Calculated properties

Formula & System & Functional & Result \\
\hline
wurtzite GaN & Mn–B defect pair (MnGa–BGa), charge +2, spin 1, about Cs symmetry, nucleus: Ga with 4 N at 1.93 to 2.03 Å, 3.19 Å from the atom with the most spin, mean of 2 alike & HSE06 & quadrupole coupling eQVzz/h of ⁶⁹Ga 22.0 MHz; field-gradient asymmetry η 0.26; net spin on the atom (in its Voronoi cell) 0.008 electrons; net s spin on the atom (in its PAW sphere) 0.003 electrons; net p spin on the atom (in its PAW sphere) 0.006 electrons \\
monoclinic Ga$_2$O$_3$ & Si–Be defect pair (SiGa–BeGa), charge +1, spin 1/2, on the Ga site with 4 O at a mean 1.84 Å and the Ga site with 4 O at a mean 1.84 Å, about Cs symmetry, nucleus: Ga with 6 O at 1.92 to 2.08 Å, 4.2 Å from the atom with the most spin, mean of 2 alike & r²SCAN on HSE06 geometries & quadrupole coupling eQVzz/h of ⁶⁹Ga 20.6 MHz; net spin on the atom (in its Voronoi cell) 0.000 electrons \\